Computed values

Formula; Case; Method; Remark; Effective coordination number around O; Average bond distance of O to its bonded neighbors [Å]
antipolar orthorhombic (Pbca) Hf0.5Zr0.5O2 with Cr on 6.25% of the cation sites and compensating vacancies on 1.56% of the O sites; stress-free, one quasi-random Hf15Zr15Cr2O63 cell; r2SCAN+rVV10; -; 3.4; 2.127
Pca21-phase HfO2 doped with 6.25% Gd and 3.12% Ce (cation-site basis) and containing 1.56% compensating O vacancies (O-site basis); stress-free, one quasi-random Hf29Gd2CeO63 cell; r2SCAN+rVV10; -; 3.4; 2.138
Gd-substituted polar orthorhombic Hf0.5Zr0.5O2 with Gd on 6.25% of cation sites and 1.56% of the O sites vacant to compensate it; clamped to the polar phase's (001) plane at +1% biaxial strain, in its own lowest orientation, one quasi-random Hf15Zr15Gd2O63 cell; r2SCAN+rVV10; -; 3.4; 2.144
dual cation-doped m-ZrO2 (P21/c) with Ga on 6.25% and Sc on 6.25% of cation sites and charge-compensating vacancies on 3.12% of O sites; stress-free, one quasi-random Zr28Ga2Sc2O62 cell; r2SCAN+rVV10; -; 3.4; 2.123
lutetium-doped Hf0.5Zr0.5O2, monoclinic P21/c polymorph, 6.25% cation-site substitution, 1.56% of O sites vacant as compensation; clamped to the polar phase's (111) plane at +2% biaxial strain, in its own lowest orientation, one quasi-random Hf15Zr15Lu2O63 cell; r2SCAN+rVV10; -; 3.4; 2.131
La-doped t-Hf0.5Zr0.5O2 (P42/nmc) with 6.25% cation substitution, 1.56% charge-compensating and 3.12% uncompensated O vacancies per O site; stress-free, one quasi-random Hf15Zr15La2O61 cell; r2SCAN+rVV10; the tetragonal cell is distorted, and is tetragonal only on average; 3.4; 2.151
Ce-doped polar orthorhombic Hf0.5Zr0.5O2 (Pca2₁) with Ce on 6.25% of cation sites; clamped to the polar phase's (111) plane at -3% biaxial strain, in its own lowest orientation, one quasi-random Hf15Zr15Ce2O64 cell; r2SCAN+rVV10; -; 3.4; 2.123
Al-substituted polar orthorhombic Hf0.5Zr0.5O2 with Al on 6.25% of cation sites and 1.56% of the O sites vacant to compensate it; (001) film at -3% biaxial strain, one quasi-random Hf15Zr15Al2O63 cell; r2SCAN+rVV10; -; 3.3; 2.095
antipolar orthorhombic (Pbca) HfO2 with Lu on 3.12% of the cation sites and Ta on 3.12% of the cation sites; stress-free, one quasi-random Hf30LuTaO64 cell; r2SCAN+rVV10; -; 3.4; 2.130
monoclinic (P21/c) ZrO2 with La on 12.5% of the cation sites and Ta on 12.5% of the cation sites; stress-free, one quasi-random Zr24La4Ta4O64 cell; r2SCAN+rVV10; -; 3.2; 2.143
t-Hf0.5Zr0.5O2:Ba (P42/nmc) with 3.12% Ba on the cation sublattice and 1.56% charge-compensating V_O on the O sublattice; clamped to the polar phase's (111) plane at -2% biaxial strain, in its own lowest orientation, one quasi-random Zr16Hf15BaO63 cell; r2SCAN+rVV10; the tetragonal cell is distorted, and is tetragonal only on average; 3.3; 2.136
tetragonal (P42/nmc) ZrO2 co-doped with La on 6.25% and Ce on 3.12% of the cation sites, with compensating vacancies on 1.56% of the O sites; stress-free, one quasi-random Zr29La2CeO63 cell; r2SCAN+rVV10; -; 3.4; 2.170